the gas-phase reaction Ir(EtCp)(cod) + H2O → Ir(OH)(cod) + EtCpH (cod: 1,5-cyclooctadiene) was studied in r2SCAN-D4//PBE0-D3(BJ) (remark: not checked against measurements), where its reaction enthalpy at 298 K equals 188.9 kJ mol⁻¹. Within transition-state theory on optB88-vdW//r2SCAN+rVV10 (no better than guessing on published processes), the initial uptake of bis(ethylcyclopentadienyl)ruthenium after the inhibitor bis(dimethylamino)dimethylsilane (100 Pa; a full layer wherever it stays) on bare Mo(110) versus methylated amorphous SiO2 (a model of SiOCH), with 2.8 Si-CH3 and 1.4 OH per nm² (precursor at 10 Pa) (remark: r2SCAN+rVV10 missed its lab check on sticking probabilities; first steps on ideal surfaces, not a film's selectivity; one patch of a glass that a learned potential made; the slab may have a lower form; this approach missed its lab check on selectivity; uptake on Mo(110) may be too high; uptake on SiOCH may be too high) is found to have a log10(R_Mo(110)/R_SiOCH) for uptake at 150 °C of 18.2, a log10(R_Mo(110)/R_SiOCH) for uptake at 250 °C of 13.6 and a log10(R_Mo(110)/R_SiOCH) for uptake at 350 °C of 10.6. As-site B (B(As)) in gallium arsenide GaAs (charge 0, C3v symmetry) was studied in HSE06 at r2SCAN's lattice, where its B–Ga separation averaged over 3 neighbours of the defect's boron atom (64-site supercell, single-k-point sampling) equals 2.090 Å. ruthenium on the Sc sublattice at the Σ5 (210)[001] symmetric tilt grain boundary in L1₂-ordered Al3Sc (2.68 solute atoms per nm²) was studied in PBEsol + Landauer transport (remark: the same calculation in r2SCAN missed its lab check on pure metals' clean boundaries; may not be converged), where its additional specific resistance due to the solute equals 0.45 fΩ m², its specific resistance equals 1.93 fΩ m², its R̄ equals 52.8 % and its ballistic Landauer conductance per unit area equals 0.2732 ×10¹⁵ S/m². Within ωB97M-V/SMD//B3LYP-D4, the intermediate in the aqueous cleavage of the B-O bond of [B(OH)2F-OSiH3]⁻ (a cluster model of borosilicate glass) by OH⁻ (3 further explicit waters, etchant at 1 mol/L, dissociative path; at this point: with the bond broken and nothing in its place) (remark: continuum solvation is poor at so high a charge) is found to have an IAO charge on the central B atom of 0.94 e and a q_IAO(leaving O) of -1.05 e. The reaction Ru(dmbd)(CO)3 → Ru(dmbd)(CO)2* + CO* (Ru(dmbd)(CO)3 = tricarbonyl(2,3-dimethylbutadiene)ruthenium) at a full inhibitor layer of ethanol (bound by EtOH → C2H5O* + ½ H2; 4.7 per nm²) on clean Cu(111) (1.48 nm² cell, gas at 10 Pa) was studied in transition-state theory on r2SCAN+rVV10 (remark: not checked against measurements; from a constrained structure, not a true saddle; the inhibitors move aside, over an unknown barrier; the product can fall back, so it assumes a further step that takes 1 s; with estimated vibrations), where its log10(r_net / s⁻¹) per site at 150 °C, competing reactions neglected equals -23.4, its log10(r_net / s⁻¹) per site at 250 °C, competing reactions neglected equals -22.1 and its log10(r_net / s⁻¹) per site at 350 °C, competing reactions neglected equals -21.2. Within r²SCAN, an O atom (bonded to 1 In and 2 Ga; 3.14 Å from the defect) at an O vacancy (charge 0; the missing O was bonded to 2 In and 1 Ga; nearest metals In at 1.4 Å, Ga at 1.7 Å, In at 2.2 Å, Ga at 3.7 Å and Ga at 3.7 Å) in a-InGaZnO4 (remark: such values missed their lab check; a learned potential made the glass) is found to have a ¹⁷O quadrupole coupling constant (C_Q) of 5.05 MHz and a η_Q of 0.51. α-PbO2-type TiO2 with 1 Zn substituted for Ti and 1 O vacancy per 16 formula units (lowest arrangement found, stress-free) was studied in HSE06 on r2SCAN+rVV10 geometries (remark: the same calculation in r2SCAN+rVV10 missed its lab check; these methods wrongly put other TiO2 phases below rutile; the α-PbO2-type cell's phonons weren't tested), where its energy relative to rutile equals 26.8 meV per formula unit. Ge-doped InGaZnO4 (R3m, 11.1% of Ga sites substituted, 1.4×10²¹ cm⁻³) (crystal with Ga and Zn in separate layers, periodic array of neutral dopants, at the undoped r2SCAN lattice, no spin-orbit coupling) was studied in HSE06 on r2SCAN geometries (remark: not checked against measurements), where its v_doped/v_undoped (band velocity at the Fermi surface, supercell folding corrected) equals 1.03, its spectral weight retained by the unfolded band at E_F equals 98 %, its contribution of germanium orbitals to the band on the Fermi surface (FS) equals 3.9 % and its fraction of the band on the replaced host atom prior to doping, at the Fermi surface equals 1.8 %. Within LDA, HfO2 in the tetragonal P42/nmc phase with 3.12% anion-site N substitution and compensating vacancies on 1.56% of the O sites (clamped to the polar phase's (001) plane at +2% biaxial strain, in its own lowest orientation, Hf32O61N2 cell) (remark: not checked against measurements; the tetragonal cell is distorted, and is tetragonal only on average) is found to have a short lattice constant of the pseudocubic cell of 4.973 Å, an intermediate-length cell edge in the pseudocubic setting of 5.079 Å and a longest pseudocubic lattice parameter of 5.282 Å. Within RPBE on r2SCAN+rVV10 geometries, Al on free-standing pristine 1L h-BN under +2% biaxial strain (tensile) (remark: the same calculation in r2SCAN+rVV10 missed its lab check) is found to have an E_sheet + E_free atom − E_sheet+atom at the most stable site of -0.04 eV and an E_TS (through-sheet penetration, free atom = 0) of 5.64 eV. The band of the symmetric Si-Cl stretch of Cl bonded to Si (mixed with the symmetric Ge-Si stretch of Si bonded to two Cl and two Ge; one mode per cell) at the reacting site after the step SiCl2(g) → SiCl2* (at the two atoms of one dimer (bare Ge and bare Ge)) on otherwise H-terminated Si(001)-2×1 (2.4 nm² cell) was studied in PBEsol (remark: the product may have lower forms), where its mean length of the bonds involved in the stretch equals 2.058 Å. Within r2SCAN+rVV10//rev-vdW-DF2, Ni(CO)4 on Ni/Si-terminated NiSi(111) with 2.6 preadsorbed H atoms/nm² (1.16 nm² cell) (remark: the same calculation in rev-vdW-DF2 missed its lab check on clean surfaces; an adsorbed state may be short-lived) is found to have an adsorbate binding energy (negative = attractive) of -1.04 eV and a weakening of adsorption relative to the clean surface (positive if weaker) of 0.44 eV. a single interstitial Al atom in a-Ni55W45 (relaxed from the largest voids, mean over sites) was studied in r²SCAN (remark: a learned potential made the glass), where its Bader effective charge of Al at its stable site, positive for electron loss equals 1.91 e, its V_B(Al), relaxed site equals 5.5 Å3, its Al magmom, relaxed site equals 0.0 μ_B and its d_NN of Al at its relaxed site equals 2.32 Å. Within ωB97X-D3(BJ), gaseous CoI(CO)3⁺ (doublet, cation of: tricarbonyliodocobalt) (remark: a ground state's spin is unsure) is found to have a zero-point energy correction of 0.702 eV, a harmonic frequency of the softest vibrational mode of 47 cm⁻¹ and a max. harmonic vib. freq. of 2324 cm⁻¹. the silicon nitride cluster model Si(NHSiH3)2(NH2)-NHSiH3 in the second intermediate state of its Si–N bond-breaking reaction with HF in water (3 further explicit waters, etchant at 1 mol/L, associative path; at this point: adduct) was studied in ωB97M-V/SMD//B3LYP-D4, where its Wiberg index of the scissile Si–N bond to the leaving group equals 0.40, its IAO charge on the central Si atom equals 1.75 e, its q_IAO(leaving N) equals -0.95 e and its Wiberg index of the Si–F bond just formed equals 0.45. Within scalar-relativistic LDA, an isolated pair of neutral Na and Nb atoms (lowest electronic state found, relative to the separate atoms) (remark: not checked against measurements) is found to have an E_int at R = 1.8 Å of 3.043 eV, an E_int at R = 2 Å of 1.249 eV, an E_int at R = 2.2 Å of 0.040 eV, an E_int at R = 2.4 Å of -0.648 eV and an E_int at R = 2.6 Å of -1.003 eV. Within PBE0-D3(BJ)/SMD//B3LYP-D4, aqueous-phase scission by HCl of the Ga–N linkage in the [Ga(OH)3–NH2]⁻ cluster representing GaN in basic solution (3 further explicit waters, etchant at 1 mol/L, its parts already together, a path on which the metal first binds the new group) (remark: this method missed its lab check; the change with temperature is unreliable; the metal has fewer neighbors than in many solids, so may react far more easily than its film; the metal may hold too few waters; ωB97M-V's barriers on metals are below measured ones) is found to have a log10 of the Eyring rate constant per bond (s⁻¹) at 80 °C and 1 M preassociated etchant of 7.4. A C atom (bonded to 3 H and Si; one of 3 alike) of intact adsorbed SiMe3(NMe2) on am-Al2O3 with a surface OH concentration of 7.2 per nm² (coverage 0.90 per nm²) was studied in r2SCAN on r2SCAN+rVV10 geometries (remark: one small patch, and a learned potential made the glass; the surface is metastable, as it has a lower form), where its Bader effective charge of carbon in the ground state equals -0.79 e, its atoms-in-molecules (AIM) charge on C with the core vacancy present and its charge counted equals -1.41 e, its Bader electrons gained by the adsorbate upon core-hole creation (overestimates the charge transfer) equals 0.08 and its range of initial-state C 1s core-level shifts among like atoms (max − min) equals 0.44 eV. The reaction SiH2* → Si* + H2(g) (elimination from an adsorbed fragment; the group's H leaves with one of its own H atoms) bridging the two atoms of one dimer (Ge and Ge) on otherwise H-covered Si(001)-2×1, with its top layer of Ge (2.36 nm² cell) was studied in ωB97M-V//r2SCAN+rVV10 (remark: not checked against measurements), where its E_rxn to fully separated products equals 1.64 eV, its ΔE_r to the adsorbed product state, prior to desorption equals 1.59 eV and its desorption energy of the gas-phase product equals 0.05 eV. Within r2SCAN+rVV10, a Zn interstitial (Zn(i)) in 2H-MoSe2 is found to have a shortest Zn–Se separation, defect charge 0 of 2.57 Å. Sb in place of one Rh atom 2.2 Å below the Rh(111) surface was studied in RPBE on rescaled rev-vdW-DF2 geometries (remark: the same calculation in rev-vdW-DF2 missed its lab check on pure metals), where its reaction energy of Sb-for-Rh substitution by SbH3 gas, with 3/2 H2(g) and solid Rh as by-products equals -1.51 eV and its ΔE_seg (this site minus the equivalent site at 4.3 Å depth) equals -0.22 eV. N-site B (B(N)) in aluminum nitride AlN (charge -2, no free-carrier scattering, 1e20 defects/cm³, averaged over directions) was studied in HSE06 (partly with r2SCAN force constants) + T-matrix and Boltzmann transport (remark: the same calculation in r2SCAN missed its lab check on dopants that give free carriers; the defect's scattering is probably a little low; the change in the bonds probably reaches beyond the atoms calculated), where its κ_lat at 300 K with the defect modeled as a pure force-constant perturbation equals 186 W/(m K). Within RPBE//rev-vdW-DF2, bond cleavage in CHNH2* yielding CNH2* + H* on ε-TaN(10-11) terminated by N atoms is found to have a forward barrier E_a,fwd, referenced to the adsorbed reactant of 1.05 eV. Within HSE06 on r2SCAN geometries (VASP), Sn on P's site at the coherent twin boundary on (111) in InP [F-43m] (a rotation twin, charge -1) (remark: not checked against measurements; uncertain by about 0.005 eV from the potential step across the fault) is found to have a dopant segregation energy at the site closest to the fault plane, taken from the side of the polar fault with the lower dopant energy, negative values meaning segregation is favored of 0.012 eV and a dopant segregation energy at the most favorable site near the fault, taken from the side of the polar fault with the lower dopant energy, negative values meaning segregation is favored of 0.005 eV. An O atom (bonded to 3 Ga at 1.87 to 2.00 Å) in a-Ga2O3 (defect-free, quenched sample 1) was studied in LAK on r2SCAN geometries (remark: such values missed their lab check; a learned potential made the glass), where its ¹⁷O quadrupole coupling constant (C_Q) equals 4.10 MHz. amorphous indium gallium zinc oxide with In:Ga:Zn = 10:1:1 was studied in HISS (remark: a learned potential made the glass; larger cells give narrower gaps), where its computed energy gap including band-tail states equals 2.95 eV. near-interface regular Hf–O bond, a-HfO2 on a-InGa3Zn2O8 (1.7 Å into the amorphous HfO2 from interface 1, total charge 0, reaction: Hf-O + H2 → Hf-H + H-O) was studied in r2SCAN + transition-state theory with a kT/h prefactor (remark: one path at one site in one model; not checked against measurements), where its decadic logarithm of the forward rate constant in 1/s, corrected for zero-point energy, at 125 °C equals -3.6, its decadic logarithm of the forward rate constant in 1/s, corrected for zero-point energy, at 400 °C equals 3.4, its base-10 logarithm of the reverse rate constant (s⁻¹) including zero-point energy at 125 °C equals 6.4 and its base-10 logarithm of the reverse rate constant (s⁻¹) including zero-point energy at 400 °C equals 9.3. A Zn atom (bonded to 4 O at 1.89 to 2.06 Å) in a-InGaZnO (In:Ga:Zn = 5:1:3) (defect-free, quenched sample 3) was studied in r2SCAN with semicore states (remark: such values missed their lab check; a learned potential made the glass), where its electric quadrupole interaction constant C_Q(⁶⁷Zn) equals 24.0 MHz. Within transition-state theory on HSE06-D3(BJ)//r2SCAN+rVV10, the reaction CH3* + H* → CH4(g) (recombinative desorption) at two neighbouring top atoms (Sc-CH3 and Ga-H) on otherwise hydrogen-covered GaN(0001) surface (H on three top atoms in four, 1.05 nm² cell) (remark: r2SCAN+rVV10 missed its lab check on barriers) is found to have a lg(k/s⁻¹) at 700 °C of 5.2, a lg(k/s⁻¹) at 900 °C of 6.5 and a lg(k/s⁻¹) at 1100 °C of 7.4. Within HSE06, Er-doped polar orthorhombic Hf0.5Zr0.5O2 (Pca2₁) with Er on 12.5% of cation sites and charge-compensating vacancies on 3.12% of O sites (stress-free, one quasi-random Hf14Zr14Er4O62 cell, single domain, axis 1 the long one and 3 along the polarization as counted from fluorite) (remark: not checked against measurements) is found to have an elastic stiffness constant C11 of 318 GPa, an elastic stiffness constant C22 of 387 GPa, an elastic stiffness constant C33 of 391 GPa, an elastic stiffness constant C23 of 131 GPa, an elastic stiffness constant C13 of 102 GPa and an elastic stiffness constant C12 of 133 GPa. an N-Si2 dangling bond near the polar GaN/Si3N4 interfaces (2.7 Å into the amorphous Si3N4 from interface 1, the Ga face, (0001), of GaN against Si3N4, total charge 0, reaction: N• + H2 → N-H + H) was studied in r2SCAN + harmonic transition-state theory (remark: one path at one site in one model; the released atom ends up bonded, not free; only H's modes are counted; no tunnelling; not checked against measurements), where its factor by which the forward reaction is faster with hydrogen than with deuterium at 125 °C equals 3.1, its factor by which the forward reaction is faster with hydrogen than with deuterium at 400 °C equals 2.4, its k_H/k_D for the reverse reaction at 125 °C equals 6.1 and its k_H/k_D for the reverse reaction at 400 °C equals 3.2.